Computed values

3R-tungsten diselenide, evaluated at temperature T = 600 K by r2SCAN+rVV10 => median group velocity v$_g$ of the heat carriers in the direction of maximum thermal conductivity 2.3 km s⁻¹, median τ$_{ph}$ (heat carriers, highest-κ direction) 21 ps
InS (Pnnm), at 300 K by r²SCAN => median group velocity v$_g$ of the heat carriers in the direction of maximum thermal conductivity 1.6 km s⁻¹, median τ$_{ph}$ (heat carriers, highest-κ direction) 38 ps